Relaxed structures from a DFT study of these cases:
- solid Lu(hmds)(C5Me5)2; molecular crystal, hypothetical packing copied from the La analogue
- gaseous Lu(hmds)(C5Me5)2; hypothetical packing copied from the La analogue

They can include metastable forms, forms that only their symmetry keeps from distorting, and reference structures, such as a clean host or a free molecule. Many lattices were held, and may come from another functional.

The crystal (LuSi2C26H48N), relaxed in rev-vdW-DF2 with the lattice free:
{"group": "P-3", "cell": {"a": 17.276, "c": 15.762}, "sites": [["C", "6g", 0.0074, 0.1686, 0.7203], ["C", "6g", 0.0182, 0.4956, 0.186], ["C", "6g", 0.0265, 0.8831, 0.1218], ["C", "6g", 0.0289, 0.1793, 0.8083], ["C", "6g", 0.0518, 0.5176, 0.627], ["C", "6g", 0.0582, 0.4915, 0.7889], ["C", "6g", 0.0591, 0.7044, 0.0911], ["C", "6g", 0.0666, 0.6995, 0.4547], ["C", "6g", 0.0777, 0.9036, 0.3178], ["C", "6g", 0.0847, 0.2329, 0.6749], ["C", "6g", 0.0851, 0.7487, 0.7101], ["C", "6g", 0.0886, 0.4956, 0.7039], ["C", "6g", 0.0991, 0.2364, 0.5808], ["C", "6g", 0.1038, 0.8295, 0.8995], ["C", "6g", 0.1201, 0.2493, 0.8173], ["C", "6g", 0.1216, 0.4879, 0.8444], ["C", "6g", 0.1236, 0.346, 0.1597], ["C", "6g", 0.1255, 0.8448, 0.7347], ["C", "6g", 0.1261, 0.4978, 0.9393], ["C", "6g", 0.1583, 0.4085, 0.3903], ["C", "6g", 0.1713, 0.4954, 0.707], ["C", "6g", 0.1921, 0.4916, 0.794], ["C", "6g", 0.2004, 0.6505, 0.3748], ["C", "6g", 0.2274, 0.7068, 0.145], ["C", "6g", 0.2309, 0.7197, 0.8304], ["C", "6g", 0.2319, 0.5135, 0.632], ["H", "6g", 0.0018, 0.6396, 0.4405], ["H", "6g", 0.0027, 0.2911, 0.9023], ["H", "6g", 0.0037, 0.5764, 0.8185], ["H", "6g", 0.0156, 0.7226, 0.6882], ["H", "6g", 0.0166, 0.1078, 0.9242], ["H", "6g", 0.021, 0.5246, 0.3795], ["H", "6g", 0.0315, 0.131, 0.2865], ["H", "6g", 0.0372, 0.1914, 0.5466], ["H", "6g", 0.0396, 0.6353, 0.0745], ["H", "6g", 0.0464, 0.5247, 0.1236], ["H", "6g", 0.0479, 0.8324, 0.9304], ["H", "6g", 0.0505, 0.1241, 0.1481], ["H", "6g", 0.0545, 0.7556, 0.464], ["H", "6g", 0.0654, 0.4942, 0.9658], ["H", "6g", 0.0659, 0.5874, 0.6302], ["H", "6g", 0.0666, 0.8614, 0.0851], ["H", "6g", 0.0669, 0.8516, 0.5657], ["H", "6g", 0.0693, 0.9126, 0.3857], ["H", "6g", 0.073, 0.5253, 0.2326], ["H", "6g", 0.0818, 0.7584, 0.8896], ["H", "6g", 0.0822, 0.5111, 0.5678], ["H", "6g", 0.0829, 0.7065, 0.7631], ["H", "6g", 0.0861, 0.2754, 0.1788], ["H", "6g", 0.0895, 0.7448, 0.0338], ["H", "6g", 0.0896, 0.687, 0.5158], ["H", "6g", 0.0983, 0.3822, 0.1978], ["H", "6g", 0.1074, 0.3506, 0.0927], ["H", "6g", 0.1076, 0.3383, 0.4024], ["H", "6g", 0.1108, 0.2437, 0.3121], ["H", "6g", 0.1211, 0.7389, 0.6574], ["H", "6g", 0.1254, 0.3038, 0.5536], ["H", "6g", 0.1343, 0.4325, 0.337], ["H", "6g", 0.1358, 0.4467, 0.9721], ["H", "6g", 0.1437, 0.3029, 0.9461], ["H", "6g", 0.1527, 0.58, 0.3603], ["H", "6g", 0.1608, 0.4478, 0.4466], ["H", "6g", 0.183, 0.5635, 0.9581], ["H", "6g", 0.1864, 0.7252, 0.8773], ["H", "6g", 0.1888, 0.6717, 0.7815], ["H", "6g", 0.1944, 0.6336, 0.1493], ["H", "6g", 0.2062, 0.4579, 0.5859], ["H", "6g", 0.2272, 0.6531, 0.4391], ["H", "6g", 0.2287, 0.7015, 0.6521], ["H", "6g", 0.2412, 0.5728, 0.5966], ["H", "6g", 0.252, 0.7264, 0.0794], ["H", "6g", 0.2568, 0.673, 0.3303], ["H", "6g", 0.2649, 0.6889, 0.8642], ["H", "6g", 0.2652, 0.5518, 0.1867], ["Lu", "6g", 0.0419, 0.3353, 0.76], ["N", "6g", 0.0995, 0.7186, 0.2719], ["Si", "6g", 0.1514, 0.7266, 0.3676], ["Si", "6g", 0.1518, 0.7517, 0.1756]]}

A free molecule (26 C, 48 H, 1 Lu, 1 N and 2 Si atoms), relaxed in rev-vdW-DF2:
78
pbc="F F F"
H 2.103 0.719 3.308
H 3.695 -0.032 3.143
H 3.442 1.626 2.575
H 3.972 2.468 0.645
H 3.455 2.481 -1.055
H 4.863 1.531 -0.566
H 2.752 -2.851 2.304
H 1.6 -1.759 3.095
H 1.033 -2.92 1.879
H 2.782 0.714 -2.901
H 4.236 -0.207 -2.491
H 2.782 -1.058 -3.034
H 1.794 -2.771 -2.051
H 0.99 -3.292 -0.556
H 2.74 -3.527 -0.757
H 1.956 3.127 2.36
H 1.121 4.606 1.871
H 2.378 3.923 0.827
H 0.372 4.511 -2.055
H 1.134 2.995 -2.554
H 1.899 4.005 -1.311
H -1.023 3.164 3.371
H 0.168 1.859 3.459
H -1.552 1.474 3.265
H -2.479 3.492 -2.048
H -2.733 1.741 -2.123
H -1.336 2.474 -2.936
H -3.089 0.972 1.754
H -3.719 2.371 0.864
H -3.417 0.836 0.021
H -0.525 -0.903 2.766
H -2.261 -0.74 3.107
H -1.407 -2.237 3.527
H -4.264 -1.191 0.933
H -4.172 -2.751 0.081
H -4.229 -2.714 1.854
H -0.372 -4.183 1.104
H -1.808 -4.473 0.105
H -1.935 -4.524 1.877
H -3.367 -0.804 -3.443
H -3.999 -1.756 -2.085
H -3.699 -0.025 -1.877
H -0.374 -3.59 -2.386
H -1.494 -3.079 -3.675
H -2.128 -3.81 -2.19
H 0.606 -0.875 -3.05
H 0.022 0.67 -2.365
H -0.772 -0.001 -3.74
N -1.176 -1.23 -0.17
C 2.975 0.634 2.637
C 3.851 1.844 -0.249
C 1.85 -2.232 2.134
C 3.133 -0.215 -2.422
C 1.904 -2.832 -0.958
C 1.545 3.658 1.491
C 0.931 3.637 -1.677
C -0.762 2.172 2.958
C -1.961 2.515 -2.031
C -3.03 1.509 0.797
C -1.486 -1.444 2.766
C -3.821 -2.198 0.968
C -1.454 -3.998 1.035
C -3.31 -0.937 -2.349
C -1.352 -3.132 -2.582
C 2.631 0.093 1.279
C 3.005 0.634 0.014
C 2.111 -1.221 1.056
C 2.701 -0.338 -0.989
C 2.171 -1.495 -0.34
C 0.472 2.883 0.789
C 0.159 2.934 -0.597
C -0.616 2.243 1.464
C -1.153 2.383 -0.773
C -1.636 1.969 0.499
C -0.298 -0.308 -2.792
Si -1.931 -2.164 1.069
Si -1.549 -1.406 -1.835
Lu 0.355 0.358 -0.036

A free molecule (26 C, 48 H, 1 Lu, 1 N and 2 Si atoms), relaxed in rev-vdW-DF2:
78
pbc="F F F"
H -3.034 -1.565 0.843
H -1.908 -2.732 1.55
H -3.121 -1.95 2.579
H -3.848 0.593 1.478
H -3.105 2.134 1.009
H -3.466 1.808 2.708
H 0.119 -2.984 2.428
H 1.57 -2.11 2.957
H 0.227 -2.356 4.083
H -0.855 3.51 1.954
H -1.397 3.149 3.597
H 0.338 3.232 3.24
H 1.81 1.734 3.912
H 2.337 0.05 3.7
H 1.141 0.455 4.936
H 3.394 2.195 2.468
H 2.113 3.309 1.942
H 3.701 3.36 1.169
H 3.298 -1.439 1.735
H 3.945 0.096 2.349
H 4.713 -0.706 0.969
H 2.556 4.074 -1.099
H 0.952 3.972 -0.357
H 1.172 3.55 -2.07
H 3.916 -1.367 -1.945
H 2.232 -1.886 -2.133
H 3.111 -2.251 -0.637
H 1.019 1.739 -3.328
H 2.56 0.915 -3.624
H 1.094 -0.035 -3.297
H -1.158 2.168 -0.137
H -0.718 2.513 -1.836
H -2.375 2.689 -1.24
H -0.935 0.662 -4.161
H -2.379 -0.374 -4.243
H -2.564 1.38 -4.057
H -4.043 -0.13 -0.452
H -4.194 -0.816 -2.081
H -4.408 0.93 -1.833
H -2.402 -4.391 -1.963
H -3.096 -3.222 -0.813
H -3.163 -2.906 -2.564
H 0.746 -4.287 -0.988
H -0.404 -3.921 0.312
H 0.988 -2.853 0.026
H 0.862 -2.326 -3.581
H -0.803 -2.224 -4.182
H -0.136 -3.792 -3.679
N -0.903 -0.818 -1.194
C -2.429 -1.782 1.734
C -3.102 1.341 1.774
C 0.471 -2.133 3.028
C -0.629 2.895 2.843
C 1.47 0.691 3.907
C 2.942 2.675 1.591
C 3.738 -0.474 1.434
C 1.628 3.474 -1.072
C 2.954 -1.485 -1.41
C 1.635 0.881 -3.019
C -1.479 2.046 -1.197
C -1.946 0.516 -3.757
C -3.822 0.051 -1.512
C -2.535 -3.315 -1.756
C 0.22 -3.466 -0.473
C -1.468 -0.676 2.049
C -1.758 0.715 2.013
C -0.156 -0.837 2.6
C -0.633 1.421 2.553
C 0.333 0.46 2.959
C 2.523 1.678 0.552
C 2.876 0.299 0.476
C 1.939 2.053 -0.696
C 2.52 -0.173 -0.827
C 1.958 0.914 -1.557
C -0.157 -2.716 -3.437
Si -1.988 0.322 -1.877
Si -0.842 -2.47 -1.687
Lu 0.238 0.319 0.315
